| formula | space group | system | method | remark | result | experiment |
|---|---|---|---|---|---|---|
| L12 Ti<sub>3</sub>Al | - | - | HSE06 hybrid DFT | doubtful | ⟨v<sub>F</sub>⟩ 3.244 10⁵ m/s | - |
| Ba2GaAl | R3m | - | rVV10 | doubtful | ⟨v<sub>F</sub>⟩ 2.322 10⁵ m/s | - |
| Au1 In1 | I4<sub>1</sub>/amd, tetragonal | - | MS2 | doubtful | ⟨v<sub>F</sub>⟩ 10.13 10⁵ m/s | - |
| ordered Zn<sub>0.75</sub>Cd<sub>0.25</sub> | Pm-3m, cubic | - | HSE06 hybrid DFT | doubtful | ⟨v<sub>F</sub>⟩ 13.23 10⁵ m/s | - |
| Ag1 B1 | R-3m, rhombohedral | - | rev-vdW-DF2 | doubtful | ⟨v<sub>F</sub>⟩ 8.449 10⁵ m/s | - |
| Co1 O2 Pt1 | R-3m, rhombohedral | - | OFR2 | - | ⟨v<sub>F</sub>⟩ 6.303 10⁵ m/s | - |
| CdRh2Zn | Fm-3m | - | mBEEF | doubtful | ⟨v<sub>F</sub>⟩ 5.982 10⁵ m/s | - |
| Ca1 In3 | Pm-3m, cubic | - | DFT-LDA | doubtful | ⟨v<sub>F</sub>⟩ 9.456 10⁵ m/s | - |
| Ga2 Pt1 Ru1 | Fm-3m, cubic | - | r2SCAN meta-GGA | doubtful | ⟨v<sub>F</sub>⟩ 4.650 10⁵ m/s | - |
| L12 PtCu<sub>3</sub> | - | +1.2% biaxial strain in the (001) plane | MS2 | doubtful | ⟨v<sub>F</sub>⟩ 5.427 10⁵ m/s | - |
| L10 AuCu | - | -2.4% uniaxial strain along [001] | HSE06 hybrid DFT | doubtful | ⟨v<sub>F</sub>⟩ 11.92 10⁵ m/s | - |
| La1 Pt3 | Pm-3m, cubic | on the lattice of LaSn3 | WC | doubtful | ⟨v<sub>F</sub>⟩ 3.189 10⁵ m/s | - |
| Ge1 Nb1 Pd1 | P-6m2, hexagonal | - | WC | doubtful | ⟨v<sub>F</sub>⟩ 3.223 10⁵ m/s | - |
| Rh1 Sc2 Zn1 | P4/mmm, tetragonal | - | WC | doubtful | ⟨v<sub>F</sub>⟩ 3.410 10⁵ m/s | - |
| Zn2SbTe | P-6m2 | - | HSE06 hybrid DFT | doubtful | ⟨v<sub>F</sub>⟩ 9.347 10⁵ m/s | - |
| Ag1 In1 Mn1 Zn1 | P4mm, tetragonal | -2.25% uniaxial strain along [110], other dimensions held | AM05 | - | ⟨v<sub>F</sub>⟩ 4.006 10⁵ m/s; highest spin moment of any atom 2.896 μ_B; elastic strain energy 4.177 meV atom⁻¹; uniaxial tensile stress (negative in compression) -3.378 GPa | - |
| Pd | R-3m, rhombohedral | - | WC | doubtful | ⟨v<sub>F</sub>⟩ 2.339 10⁵ m/s | - |
| Heusler ZrPd<sub>2</sub>Al | Fm-3m, cubic | +3% biaxial strain in the (001) plane, other dimensions held | HSE06 hybrid DFT | - | ⟨v<sub>F</sub>⟩ 4.910 10⁵ m/s; elastic strain energy 28.95 meV atom⁻¹; mean in-plane stress σ<sub>∥</sub> (positive = tensile) 8.653 GPa | - |
| Ag1 La2 Y1 | I-4m2, tetragonal | on the lattice of MgLa2Y | r2SCAN meta-GGA | - | ⟨v<sub>F</sub>⟩ 2.367 10⁵ m/s; direction-averaged Drude plasma frequency 3.086 eV; intraband plasma frequency ω<sub>p</sub> (E ∥ ab) 2.970 eV; c-axis unscreened plasma energy 3.308 eV; product of resistivity and electron mean free path, averaged over directions 14.14 10⁻¹⁶ Ω m²; ρλ figure of merit for basal-plane transport 15.02 10⁻¹⁶ Ω m² | - |
| Ba2 Cu1 Ir1 | R3m, rhombohedral | +0.75% biaxial strain in the (0001) plane | GGA-PBEsol | doubtful | ⟨v<sub>F</sub>⟩ 2.756 10⁵ m/s | - |
| P3 Sn1 | Pmm2, orthorhombic | - | WC | doubtful | ⟨v<sub>F</sub>⟩ 5.997 10⁵ m/s | - |
| Pd1 Rh2 V1 | P4/mmm, tetragonal | - | r2SCAN meta-GGA | - | ⟨v<sub>F</sub>⟩ 3.168 10⁵ m/s; direction-averaged Drude plasma frequency 4.824 eV; intraband plasma frequency ω<sub>p</sub> (E ∥ ab) 4.910 eV; c-axis unscreened plasma energy 4.648 eV; product of resistivity and electron mean free path, averaged over directions 8.407 10⁻¹⁶ Ω m²; ρλ figure of merit for basal-plane transport 8.217 10⁻¹⁶ Ω m² | - |
| Pt1 Rh1 | P4/mmm, tetragonal | - | r2SCAN meta-GGA | doubtful | ⟨v<sub>F</sub>⟩ 3.996 10⁵ m/s | - |
| AgIn2Sn | Cm | - | HSE06 hybrid DFT | - | ⟨v<sub>F</sub>⟩ 9.531 10⁵ m/s | - |
| Au1 Ru1 Sc1 Zr1 | P4mm, tetragonal | on the lattice of ScZrRuRh | DFT-LDA | doubtful | ⟨v<sub>F</sub>⟩ 4.141 10⁵ m/s | - |
| Cu2 Pd1 Sr1 | R-3m, rhombohedral | - | GGA-PBEsol | - | ⟨v<sub>F</sub>⟩ 6.499 10⁵ m/s; Voigt–Reuss–Hill shear modulus 24.68 GPa; Hill Young's modulus E<sub>H</sub> 65.97 GPa; elastic stiffness coefficient c<sub>11</sub> 159.9 GPa; elastic stiffness coefficient c<sub>12</sub> 80.31 GPa; elastic stiffness coefficient c<sub>13</sub> 20.33 GPa | - |
| Al2RuPd | Fm-3m | on the lattice of Hf2RuPd | r2SCAN meta-GGA | doubtful | ⟨v<sub>F</sub>⟩ 4.289 10⁵ m/s | - |
| ordered W<sub>0.5</sub>Mo<sub>0.5</sub>Pt | Pmmm, orthorhombic | on the lattice of WMoRh2 | HSE06 hybrid DFT | doubtful | ⟨v<sub>F</sub>⟩ 4.424 10⁵ m/s | - |
| Cu1 Mg1 Pd2 | P4/mmm, tetragonal | - | rVV10 | - | ⟨v<sub>F</sub>⟩ 7.503 10⁵ m/s | - |
| SrLa2Ag | P4mm | - | PBEsol+D3(BJ) | doubtful | ⟨v<sub>F</sub>⟩ 2.675 10⁵ m/s | - |
| V | Im-3m | +0.75% uniaxial strain along [111] | r2SCAN meta-GGA | - | ⟨v<sub>F</sub>⟩ 4.102 10⁵ m/s; direction-averaged Drude plasma frequency 8.210 eV; intraband plasma frequency ω<sub>p</sub> (E ∥ ab) 8.191 eV; c-axis unscreened plasma energy 8.246 eV; product of resistivity and electron mean free path, averaged over directions 3.511 10⁻¹⁶ Ω m²; ρλ figure of merit for basal-plane transport 3.531 10⁻¹⁶ Ω m² | unstrained V (Im-3m): plasma energy 5.2 eV, plasma energy 4.92 eV (from infrared Drude fit, optical) |
| Al1 Cu1 Mg1 | I4mm, tetragonal | on the lattice of MgZnAl | GGA-PBEsol | doubtful | ⟨v<sub>F</sub>⟩ 9.662 10⁵ m/s | - |